Computed values

DFT-r2SCAN run on CaCd₂As₂ (space group P3̄m1, No. 164) finished: shear modulus = 32.8 GPa, Young's modulus = 82.2 GPa, Poisson ratio = 0.25, density = 5.69 g/cm³, hydrostatic bulk modulus = 55.0 GPa, universal anisotropy index = 0.09; vs lab value: density 5.74 g/cm³ (CaAl2Si2 type, X-ray density, X-ray diffraction)
DFT-r2SCAN run on HfFeSi (space group Pnma, No. 62) finished: shear modulus = 104 GPa, Young's modulus = 259 GPa, Poisson ratio = 0.24, density = 9.75 g/cm³, hydrostatic bulk modulus = 166 GPa, universal anisotropy index = 0.64